DFT results

Sb2Se2BrCl in Pm by RPA@r2SCAN -> SbSeCl–SbSeBr mixing energy (P3m1 endmembers as reference) -6.521 meV per atom